[PBEsol] SrCaWO5 (P1): bulk modulus = 69 GPa
[WC] LaRhGe (#12), (001) surface, 10.4 Å film: work function = 2.10 eV
[HSE06+D3(BJ)] Sn2O3 (C2/m), neutral Sn vacancy (3-fold site), 30-atom cell, O-rich (remark: doubtful: it includes the strain energy of another functional's geometry): formation energy = 0.88 eV
[r2SCAN] MoGeSi (#123), (110) surface, 6.9 Å film: work function = 4.25 eV
[SCAN+rVV10] In5PAs3Sb (#5), sulfur on the arsenic site (SAs) (site 2 of 3), 1 in 9: calculated gap between filled and empty levels = 0.000 eV
[MS-B86bl] Rb2OsF6 (#164), neutral rubidium vacancy (VRb), 27-atom cell: density of states within about 0.4 eV of the Fermi level = 0.327 states/eV per atom, spin polarisation near the Fermi level = -99.78 %, net spin moment of the cell = 6.999 μB
[r2SCAN] Ga2SSe2 (#109), neutral interstitial gallium (Ga_i), 50-atom cell, from the pure elements: formation energy = 1.85 eV
[N12] V3WCr (#12): density of states within about 0.2 eV of the Fermi level = 1.087 states/eV per atom
[r2SCAN] MgPt5Ga (P4/mmm): lattice constant a = 3.922 Å, lattice constant c = 7.233 Å
[r²SCAN+D3(BJ)-ATM] PtCuAl4 (#12): density of states within about 0.4 eV of the Fermi level = 0.326 states/eV per atom
[PBEsol] CsTl2NbTe4 (#121): bulk modulus = 16 GPa
[r2SCAN] KCN (#59), (001) surface, 15.8 Å film: electron affinity = 1.60 eV
[HSE06] weberite Sr2Sb2O7: calculated widest gap near the Fermi level = 3.409 eV, calculated gap between filled and empty levels = 3.409 eV [observed: band gap 4.0 eV (weberite)]
[r2SCAN] MgZr3N (#47), neutral nitrogen vacancy (VN), 30-atom cell, from the pure elements: formation energy = 4.39 eV
[SevenNet-l3i5 (machine-learned potential)] BiGaTeO6 (#149), (11-20) surface, 5.2 Å film: surface energy = 0.89 J/m²
[r2SCAN] Rb2SiH5F (I4mm), neutral H vacancy (site 1 of 2), 36-atom cell: net spin moment of the cell = 0.999 μB, largest spin moment on one atom = 0.132 μB
[N12] SrLa5In6 (#71), (100) surface, 8.3 Å film (remark: doubtful: it includes the strain energy of another functional's geometry): surface energy = 0.85 J/m²
[PET-OMAD-S (machine-learned potential)] Zr2Nb3MoN6 (#38): bulk modulus = 276 GPa
[HSE06] ordered PbS0.75Se0.25 (#11): formation energy = -0.57 eV per atom
[AM05] γ-Y2Si2O7 (#14), titanium on the yttrium site (TiY), 1 in 8: calculated widest gap near the Fermi level = 3.538 eV, calculated gap between filled and empty levels = 0.056 eV
[PET-OMat-S (machine-learned potential)] Ca2N2I (C2/c): formation energy = -1.01 eV per atom
[r2SCAN] Hf5AgSn3 (P63/mcm), Y substituting for Hf (7-fold site), 1 in 20: density of states within about 0.4 eV of the Fermi level = 0.639 states/eV per atom
[PET-OMat-S (machine-learned potential)] Y3Cu2In3 (P-62m): shear modulus (Hill average) = 26.74 GPa, Young's modulus (Hill average) = 70.33 GPa, elastic constant C11 = 94.77 GPa, elastic constant C12 = 52.83 GPa, elastic constant C13 = 50.14 GPa, elastic constant C33 = 78.07 GPa
[BEEF-vdW] Pd4CuIn (#12), zinc on the palladium site (ZnPd) (next to 2 Cu, 3 In and 7 Pd), 1 in 24: density of states within about 0.4 eV of the Fermi level = 0.442 states/eV per atom
[MACE-MPA-0 (machine-learned potential)] BaAlSnH (#156), neutral hydrogen vacancy (VH), 36-atom cell, from the pure elements: formation energy = 0.66 eV
[vdW-DF2] Mg4NiO5 (#12), (100) surface, 4.3 Å film (remark: doubtful): net magnetic moment = 0.10 μB per atom
[HSE06] SrSeO4 (#14), (001) surface, 10.4 Å film: calculated smallest direct gap = 5.821 eV
[LDA] Al3InGa2Te6 (#8): density of states within about 0.4 eV of the Fermi level = 0.358 states/eV per atom, energy of mixing from In2GaTe3 and Al2GaTe3 in the C2/m structure = 1.674 meV/atom
[PBEsol] Cd5ZnSe6 (#157), (10-10) surface, 12.8 Å film: ionization potential = 5.72 eV
[LDA] C38-type MnAlGe, mercury on the aluminum site (HgAl), 1 in 8 (remark: doubtful: it includes the strain energy of another functional's geometry): substitution energy = 1.23 eV
[HSE06] LaPt2ZnSi (#129): calculated band gap = 0.00 eV
[rVV10] W3ReSe7Te (Pm), P substituting for Se (site 1 of 7), 7.14% P: density of states within about 0.4 eV of the Fermi level = 0.228 states/eV per atom